{"formula": "MnO₈Sb₂Ti", "sg": "No. 65", "xc": "r²SCAN+U", "absolute value of the spin moment μ_S at the Mn site (SOC included) [μ_B]": 4.19}
{"formula": "CmSI", "sg": "No. 166", "xc": "r²SCAN+rVV10", "absolute local spin moment on curium including SOC [μ_B]": 6.51}
{"formula": "NiO₆U₂", "sg": "No. 150", "xc": "r²SCAN+U", "absolute value of the spin moment μ_S at the Ni site (SOC included) [μ_B]": 1.69, "absolute value of the spin moment μ_S at the U site (SOC included) [μ_B]": 0.87, "net spin magnetic moment including spin–orbit interaction [μB per formula unit]": 0.67}
{"formula": "Br₈CePb₂Tl", "sg": "No. 10", "xc": "r²SCAN+U", "absolute value of the spin moment μ_S at the Ce site (SOC included) [μ_B]": 1.00, "net spin magnetic moment including spin–orbit interaction [μB per formula unit]": 0.99}
{"formula": "Li₄MnNbO₁₂W₂", "sg": "No. 1", "xc": "r²SCAN+U", "absolute value of the spin moment μ_S at the Mn site (SOC included) [μ_B]": 3.33}
{"formula": "Cl₆CsK₂Np", "sg": "No. 14", "xc": "r²SCAN+U", "absolute value of the spin moment μ_S at the Np site (SOC included) [μ_B]": 3.58, "net spin magnetic moment including spin–orbit interaction [μB per formula unit]": 3.88}
{"formula": "MnPtZn", "sg": "No. 44", "xc": "DFT-r2SCAN", "absolute value of the spin moment μ_S at the Mn site (SOC included) [μ_B]": 3.97}
{"formula": "Cs₃F₉NpRb₂", "sg": "No. 164", "xc": "DFT-r2SCAN", "absolute value of the spin moment μ_S at the Np site (SOC included) [μ_B]": 2.44}
{"formula": "Be₁₃Pu", "sg": "No. 226", "xc": "DFT-r2SCAN", "absolute value of the spin moment μ_S at the Pu site (SOC included) [μ_B]": 4.50}
{"formula": "CePtSi₂", "sg": "No. 63", "xc": "DFT-r2SCAN", "absolute value of the spin moment μ_S at the Ce site (SOC included) [μ_B]": 0.84}
{"formula": "GdKTe₃Zn", "sg": "No. 63", "xc": "r²SCAN+rVV10", "absolute value of the spin moment μ_S at the Gd site (SOC included) [μ_B]": 6.99}
{"formula": "FeMn₃W₂", "sg": "No. 194", "xc": "DFT-r2SCAN", "absolute value of the spin moment μ_S at the Fe site (SOC included) [μ_B]": 1.26}
{"formula": "Cl₆RbTl₂U", "sg": "No. 146", "xc": "r²SCAN+U", "absolute value of the spin moment μ_S at the U site (SOC included) [μ_B]": 2.61, "net spin magnetic moment including spin–orbit interaction [μB per formula unit]": 2.90}
{"formula": "Fr₂Rh₃Se₄", "sg": "No. 69", "xc": "r²SCAN+rVV10", "absolute value of the spin moment μ_S at the Rh site (SOC included) [μ_B]": 0.73}
{"formula": "NaNpO₄Rb₂", "sg": "No. 10", "xc": "r²SCAN+U", "absolute value of the spin moment μ_S at the Np site (SOC included) [μ_B]": 1.63, "net spin magnetic moment including spin–orbit interaction [μB per formula unit]": 1.90}
{"formula": "AgTe₃TlU", "sg": "No. 63", "xc": "r²SCAN+rVV10", "absolute value of the spin moment μ_S at the U site (SOC included) [μ_B]": 2.10}
{"formula": "K2NpCl6", "sg": "C2/m", "xc": "r²SCAN+U", "absolute value of the spin moment μ_S at the Np site (SOC included) [μ_B]": 2.73, "net spin magnetic moment including spin–orbit interaction [μB per formula unit]": 2.87}
{"formula": "Ce2NiPuS5", "sg": "Cmc21", "xc": "DFT-r2SCAN", "absolute value of the spin moment μ_S at the Ce site (SOC included) [μ_B]": 0.94, "absolute value of the spin moment μ_S at the Ni site (SOC included) [μ_B]": 0.70, "absolute value of the spin moment μ_S at the Pu site (SOC included) [μ_B]": 4.35, "net spin magnetic moment including spin–orbit interaction [μB per formula unit]": 5.83}
{"formula": "Ba₄KNp₃O₁₂", "sg": "No. 229", "xc": "DFT-r2SCAN", "absolute value of the spin moment μ_S at the Np site (SOC included) [μ_B]": 1.57}
{"formula": "Cs2AmO2Cl4", "sg": "C2/m", "xc": "r²SCAN+rVV10", "absolute value of the spin moment μ_S at the Am site (SOC included) [μ_B]": 2.39, "absolute value of the spin moment μ_S at the O site (SOC included) [μ_B]": 0.15, "net spin magnetic moment including spin–orbit interaction [μB per formula unit]": 2.85}
{"formula": "CoNiSn₂", "sg": "No. 10", "xc": "DFT-r2SCAN", "absolute value of the spin moment μ_S at the Co site (SOC included) [μ_B]": 0.92}
{"formula": "Cl₈MoRbTl₂", "sg": "No. 10", "xc": "r²SCAN+U+rVV10", "absolute value of the spin moment μ_S at the Tl site (SOC included) [μ_B]": 0.19, "absolute value of the spin moment μ_S at the Mo site (SOC included) [μ_B]": 1.92}
{"formula": "BiIn2CrO6", "sg": "R3", "xc": "r²SCAN+U", "absolute value of the spin moment μ_S at the Cr site (SOC included) [μ_B]": 2.47}
{"formula": "BO₃Pu", "sg": "No. 11", "xc": "r²SCAN+U", "absolute value of the spin moment μ_S at the Pu site (SOC included) [μ_B]": 4.29}
{"formula": "KCaPuCl6", "sg": "P-31c", "xc": "r²SCAN+rVV10", "absolute value of the spin moment μ_S at the Pu site (SOC included) [μ_B]": 4.55, "net spin magnetic moment including spin–orbit interaction [μB per formula unit]": 4.86}
{"formula": "Fr₂LiMnO₄", "sg": "No. 36", "xc": "r²SCAN+U", "absolute value of the spin moment μ_S at the Mn site (SOC included) [μ_B]": 1.55}
{"formula": "CeNiO₆Pu", "sg": "No. 163", "xc": "r²SCAN+U", "absolute value of the spin moment μ_S at the Ni site (SOC included) [μ_B]": 1.67, "absolute value of the spin moment μ_S at the Pu site (SOC included) [μ_B]": 1.99}
{"formula": "AsO₆PtRa", "sg": "No. 149", "xc": "DFT-r2SCAN", "absolute value of the spin moment μ_S at the Pt site (SOC included) [μ_B]": 0.28, "net spin magnetic moment including spin–orbit interaction [μB per formula unit]": 0.94}
{"formula": "Au₆MnPd₃", "sg": "No. 2", "xc": "DFT-r2SCAN", "absolute value of the spin moment μ_S at the Mn site (SOC included) [μ_B]": 4.30}
{"formula": "perovskite NiO₃Yb", "sg": "No. 14", "xc": "r²SCAN+U", "absolute value of the spin moment μ_S at the Yb site (SOC included) [μ_B]": 0.86, "net spin magnetic moment including spin–orbit interaction [μB per formula unit]": 0.09}
{"formula": "Cl₈H₂HgPu", "sg": "No. 2", "xc": "r²SCAN+rVV10", "absolute value of the spin moment μ_S at the Pu site (SOC included) [μ_B]": 3.66, "net spin magnetic moment including spin–orbit interaction [μB per formula unit]": 3.85}
{"formula": "Tl3Ba2UTe6", "sg": "C2/m", "xc": "r²SCAN+rVV10", "absolute value of the spin moment μ_S at the U site (SOC included) [μ_B]": 1.56}